Simulation summary

crystal  space group  system  method  remark  result
the reaction Ta(N(CH3)2)2(NH2)* + H* → Ta(N(CH3)2)(NH2)* + HN(CH3)2* on N-terminated ε-TaN(10-11)  -  -  rev-vdW-DF2  this method puts whole depositions too far uphill  reaction energy with each species adsorbed separately 0.53 eV
O vacancy near the a-Al$_2$O$_3$/ZnO(11$\bar{2}$0) interface  -  1.7 Å into the amorphous Al2O3 from interface 1, total charge +1, reaction: H in the O vacancy → the vacancy + H on a nearby anion  HSE06 + transition-state theory with a kT/h prefactor  one path at one site in one model; not checked against measurements  log10(k$_f$/s⁻¹) with zero-point energy correction at 125 °C -13.5; log10(k$_f$/s⁻¹) with zero-point energy correction at 400 °C -2.5; log10(k$_{rev}$/s⁻¹) with zero-point energy correction at 125 °C 10.8; log10(k$_{rev}$/s⁻¹) with zero-point energy correction at 400 °C 11.9
NH$_3$-mediated hydrolytic cleavage of the Si–Si bond of the silicon model cluster SiH$_2$(SiH$_3$)-SiH$_3$ in water  -  3 additional explicit H₂O, etchant at 1 mol L⁻¹, associative reaction path  r2SCAN-D4/SMD//B3LYP-D4  this method missed its lab check; the change with temperature is unreliable  common logarithm of the transition-state theory (TST) rate per bond per second in 1 molar etchant at 80 °C -0.9
the gas-phase reaction MoI4 → MoI3 + I  -  -  CCSD(T)//PBE0-D3(BJ)  -  bond strength as the dissociation enthalpy at T = 298 K 218.2 kJ/mol
decomposition of adsorbed CH$_2$OH to adsorbed CH$_2$ and adsorbed OH on the Ru(10$\bar{1}$5) surface  -  -  RPBE//rev-vdW-DF2  -  barrier height from the adsorbed reactant to the transition state 0.50 eV
gas-phase dissociative ionization e⁻ + nPrOH → C2H5⁺ + CH2OH + 2 e⁻  -  parent molecule: 1-propanol  B2GP-PLYP-D3(BJ)//ωB97X-D3(BJ)  this method's mean absolute error is over its lab check's limit  thermodynamic energy threshold E$_{thr}$ at 0 K 11.61 eV
gas-phase dissociation GeH(NMe2) → Ge(NMe2) + H  -  -  r2SCAN-D4//ωB97X-D3(BJ)  not checked against measurements  bond dissociation energy (BDE) at 0 K 2.87 eV
ZrN  Fm$\bar{3}$m  freestanding 0.63-nm-diameter nanowire oriented along the [100] direction, 12 atoms/cell, cell formula Zr$_6$N$_6$  r2SCAN  -  Fermi-level DOS per atom 0.352 states/(eV atom)
initially bare wurtzite ZnO (10$\bar{1}$0) (4.5 nm⁻² O → S)  -  A = 1.34 nm² per surface cell  HSE06//r2SCAN+rVV10  -  change in vacuum level on surface modification, aligned to the potential in the slab interior 0.74 eV
perovskite-phase SrGeO$_3$  -  stress-free, space group Pm-3m, pseudocubic axes a ≤ b ≤ c, single domain at 0 K and fixed strain  r2SCAN+rVV10 with PBEsol's Born charges and ε∞  not checked against measurements; its symmetry isn't settled; the gap is narrow, which makes responses unsure  effective k value along a over ±1 MV/cm 20.1; induced polarization along the a axis at E = 1 MV/cm 1.69 μC/cm2; energy-storage density W at E = 1 MV/cm (E ∥ a) 0.85 J/cm³
slab model of the antipolar orthorhombic Pbca Hf$_{0.5}$Zr$_{0.5}$O$_2$ (100) surface (free-standing, 2 cation layers)  -  orientation given in the axes of a 10.0 × 5.2 × 5.1 Å cell, Hf planes alternating with Zr planes, both faces clean  r2SCAN+rVV10  not checked against measurements  surface energy per unit area (mean of both faces) 2.06 J/m2; energy with respect to the bulk monoclinic (P21/c) phase 1724.7 meV per cation; energy of the parent bulk crystal relative to the bulk monoclinic (P21/c) phase 21.6 meV per cation; abs(E$_{vac}$(top face) − E$_{vac}$(bottom face)) 0.00 eV
wurtzite AlN with Mg on 12.5% of the cation sites and compensating vacancies on 4.17% of the N sites  -  stress-free, one quasi-random Al42Mg6N46 cell  LDA  the same calculation in r2SCAN+rVV10 missed its lab check  kt2 (electromechanical coupling) 11.4 %